Computed values

At the RPBE//rev-vdW-DF2 level, HCOO adsorbed on (101̄5)-oriented ruthenium after prior adsorption of 1.8 C₅H₅ groups per nm² (periodic surface cell of 1.69 square nanometres) (remark: the same calculation in rev-vdW-DF2 missed its lab check on clean surfaces) shows a formation energy w.r.t. H₂O(g) + CH₄(g) + H₂(g) of 0.78 eV.